{"compound": "Sr3In2Si4", "space_group": "C2/m", "method": "DFT (r2SCAN)", "number of 5s electrons per indium atom in filled states": 1.1, "centre of gravity of the occupied In 5s states with respect to the Fermi energy [eV]": -6.35, "number of 5p electrons per indium atom in filled states": 2.1, "centre of gravity of the occupied In 5p states with respect to the Fermi energy [eV]": -3.81, "number of 3p electrons per silicon atom in filled states": 3.4, "centre of gravity of the occupied Si 3p states with respect to the Fermi energy [eV]": -2.51}
{"compound": "TiVMoGa", "space_group": "F-43m", "method": "DFT (r2SCAN)", "number of 4s electrons per gallium atom in filled states": 1.1, "centre of gravity of the occupied Ga 4s states with respect to the Fermi energy [eV]": -7.55, "number of 4p electrons per gallium atom in filled states": 2.6, "centre of gravity of the occupied Ga 4p states with respect to the Fermi energy [eV]": -3.13}
{"compound": "ordered Ba0.25Sr0.75Cu", "space_group": "P3m1, #156", "method": "r2SCAN+rVV10", "number of 5p electrons per barium atom in filled states": 6.0, "centre of gravity of the occupied Ba 5p states with respect to the Fermi energy [eV]": -14.26, "number of 3d electrons per copper atom in filled states": 9.9, "centre of gravity of the occupied Cu 3d states with respect to the Fermi energy [eV]": -3.04}
{"compound": "Ba2CuUO6", "space_group": "I4/m, #87", "method": "r2SCAN+U", "number of 5p electrons per barium atom in filled states": 5.9, "band center ε_5p − E_VBM of occupied Ba states [eV]": -11.49, "number of 3d electrons per copper atom in filled states": 9.2, "band center ε_3d − E_VBM of occupied Cu states [eV]": -3.55, "number of 6d electrons per uranium atom in filled states": 1.9, "band center ε_6d − E_VBM of occupied U states [eV]": -3.71}
{"compound": "RhPtGa", "space_group": "Pnma, #62", "method": "DFT (r2SCAN)", "number of 4p electrons per gallium atom in filled states": 2.1, "centre of gravity of the occupied Ga 4p states with respect to the Fermi energy [eV]": -4.37}
{"compound": "RbFeAs2O7", "space_group": "P-1", "method": "r2SCAN+U", "number of 4p electrons per rubidium atom in filled states": 6.0, "band center ε_4p − E_VBM of occupied Rb states [eV]": -8.41, "number of 3d electrons per iron atom in filled states": 5.6, "band center ε_3d − E_VBM of occupied Fe states [eV]": -5.43, "number of 4s electrons per arsenic atom in filled states": 0.5, "band center ε_4s − E_VBM of occupied As states [eV]": -8.68}
{"compound": "K2OsO2Cl4", "space_group": "I4/mmm, #139", "method": "DFT (r2SCAN)", "number of 3p electrons per chlorine atom in filled states": 5.5, "band center ε_3p − E_VBM of occupied Cl states [eV]": -2.39}
{"compound": "SrIr2Zn3", "space_group": "Cmcm, #63", "method": "DFT (r2SCAN)", "number of 5d electrons per iridium atom in filled states": 8.6, "centre of gravity of the occupied Ir 5d states with respect to the Fermi energy [eV]": -2.29, "number of 3d electrons per zinc atom in filled states": 10, "centre of gravity of the occupied Zn 3d states with respect to the Fermi energy [eV]": -7.15}
{"compound": "monoclinic AlNbO4", "space_group": "C2/m", "method": "DFT (r2SCAN)", "number of 3p electrons per aluminum atom in filled states": 0.6, "band center ε_3p − E_VBM of occupied Al states [eV]": -3.81, "number of 4d electrons per niobium atom in filled states": 2.5, "band center ε_4d − E_VBM of occupied Nb states [eV]": -3.83, "number of 2p electrons per oxygen atom in filled states": 4.9, "band center ε_2p − E_VBM of occupied O states [eV]": -2.56}
{"compound": "C10H17Cl3CuN4O", "space_group": "P-1, #2", "method": "r2SCAN+rVV10", "number of 2p electrons per nitrogen atom in filled states": 3.3, "band center ε_2p − E_VBM of occupied N states [eV]": -6.04, "number of 1s electrons per hydrogen atom in filled states": 0.6, "band center ε_1s − E_VBM of occupied H states [eV]": -5.60, "number of 3d electrons per copper atom in filled states": 9.3, "band center ε_3d − E_VBM of occupied Cu states [eV]": -2.03}
{"compound": "La4PdIn", "space_group": "C2/c", "method": "DFT (r2SCAN)", "number of 5d electrons per lanthanum atom in filled states": 2.2, "centre of gravity of the occupied La 5d states with respect to the Fermi energy [eV]": -1.26, "number of 4f electrons per lanthanum atom in filled states": 0.1, "centre of gravity of the occupied La 4f states with respect to the Fermi energy [eV]": -1.14, "number of 4d electrons per palladium atom in filled states": 9.2, "centre of gravity of the occupied Pd 4d states with respect to the Fermi energy [eV]": -3.47}
{"compound": "Ta3FeRu4", "space_group": "Pmmm, #47", "method": "DFT (r2SCAN)", "number of 5d electrons per tantalum atom in filled states": 3.8, "centre of gravity of the occupied Ta 5d states with respect to the Fermi energy [eV]": -3.85, "number of 3d electrons per iron atom in filled states": 6.5, "centre of gravity of the occupied Fe 3d states with respect to the Fermi energy [eV]": -3.57, "number of 4d electrons per ruthenium atom in filled states": 7.3, "centre of gravity of the occupied Ru 4d states with respect to the Fermi energy [eV]": -3.54}
{"compound": "Mn2TiSn", "space_group": "Fm-3m", "method": "DFT (r2SCAN)", "number of 5p electrons per tin atom in filled states": 3.5, "centre of gravity of the occupied Sn 5p states with respect to the Fermi energy [eV]": -3.58}
{"compound": "MnSc2VO6", "space_group": "P1, #1", "method": "r2SCAN+U", "number of 2p electrons per oxygen atom in filled states": 5.0, "band center ε_2p − E_VBM of occupied O states [eV]": -3.77}
{"compound": "Tl2CeSe3", "space_group": "C2/m, #12", "method": "r2SCAN+rVV10", "number of 4p electrons per selenium atom in filled states": 4.4, "band center ε_4p − E_VBM of occupied Se states [eV]": -1.96}
{"compound": "Bi2Pd3O8", "space_group": "C2/m, #12", "method": "DFT (r2SCAN)", "number of 2p electrons per oxygen atom in filled states": 4.9, "band center ε_2p − E_VBM of occupied O states [eV]": -4.12}
{"compound": "Pd5Sb2Se2", "space_group": "C2/m", "method": "DFT (r2SCAN)", "number of 4d electrons per palladium atom in filled states": 9.2, "centre of gravity of the occupied Pd 4d states with respect to the Fermi energy [eV]": -3.26, "number of 5s electrons per antimony atom in filled states": 1.7, "centre of gravity of the occupied Sb 5s states with respect to the Fermi energy [eV]": -9.79, "number of 5p electrons per antimony atom in filled states": 3.1, "centre of gravity of the occupied Sb 5p states with respect to the Fermi energy [eV]": -4.11}
{"compound": "Ba2In6Sn3", "space_group": "P-62m, #189", "method": "DFT (r2SCAN)", "number of 5s electrons per tin atom in filled states": 1.5, "centre of gravity of the occupied Sn 5s states with respect to the Fermi energy [eV]": -7.18, "number of 5p electrons per tin atom in filled states": 3.0, "centre of gravity of the occupied Sn 5p states with respect to the Fermi energy [eV]": -2.57}
{"compound": "Zr6TaIr5", "space_group": "Cmmm, #65", "method": "DFT (r2SCAN)", "number of 4d electrons per zirconium atom in filled states": 3.0, "centre of gravity of the occupied Zr 4d states with respect to the Fermi energy [eV]": -3.03, "number of 5d electrons per tantalum atom in filled states": 4.3, "centre of gravity of the occupied Ta 5d states with respect to the Fermi energy [eV]": -1.45, "number of 5d electrons per iridium atom in filled states": 8.0, "centre of gravity of the occupied Ir 5d states with respect to the Fermi energy [eV]": -3.43}
{"compound": "Pt6Cu5Sn", "space_group": "Immm, #71", "method": "DFT (r2SCAN)", "number of 5d electrons per platinum atom in filled states": 9.2, "centre of gravity of the occupied Pt 5d states with respect to the Fermi energy [eV]": -3.17, "number of 3d electrons per copper atom in filled states": 9.7, "centre of gravity of the occupied Cu 3d states with respect to the Fermi energy [eV]": -2.37, "number of 5s electrons per tin atom in filled states": 1.4, "centre of gravity of the occupied Sn 5s states with respect to the Fermi energy [eV]": -8.70}
{"compound": "La2Rh3PtGe4", "space_group": "P-4m2, #115", "method": "DFT (r2SCAN)", "number of 5d electrons per lanthanum atom in filled states": 2.1, "centre of gravity of the occupied La 5d states with respect to the Fermi energy [eV]": -2.70, "number of 4f electrons per lanthanum atom in filled states": 0.2, "centre of gravity of the occupied La 4f states with respect to the Fermi energy [eV]": -1.91, "number of 4d electrons per rhodium atom in filled states": 8.4, "centre of gravity of the occupied Rh 4d states with respect to the Fermi energy [eV]": -2.72}
{"compound": "KCaPuF6", "space_group": "P-31c, #163", "method": "r2SCAN+U", "number of 2p electrons per fluorine atom in filled states": 5.6, "band center ε_2p − E_VBM of occupied F states [eV]": -5.09}
{"compound": "K3Cr11S18", "space_group": "C2/m, #12", "method": "DFT (r2SCAN)", "number of 3p electrons per potassium atom in filled states": 6.0, "band center ε_3p − E_VBM of occupied K states [eV]": -13.83, "number of 3d electrons per chromium atom in filled states": 4.7, "band center ε_3d − E_VBM of occupied Cr states [eV]": -2.19, "number of 3p electrons per sulfur atom in filled states": 4.7, "band center ε_3p − E_VBM of occupied S states [eV]": -2.94}
{"compound": "InGaMo2O8", "space_group": "P-3m1, #164", "method": "r2SCAN+U", "number of 5s electrons per indium atom in filled states": 1.9, "band center ε_5s − E_VBM of occupied In states [eV]": -0.79, "number of 5p electrons per indium atom in filled states": 0.4, "band center ε_5p − E_VBM of occupied In states [eV]": -3.38, "number of 4s electrons per gallium atom in filled states": 0.4, "band center ε_4s − E_VBM of occupied Ga states [eV]": -7.34}